monoclinic ordered Rb0.6Na0.4YO2 in C2/m, #12 by DFT (r2SCAN) => formation energy -2.94 eV/atom
tetragonal LiAcSb2 in P4/nmm, #129 by DFT (r2SCAN) => formation energy -1.05 eV/atom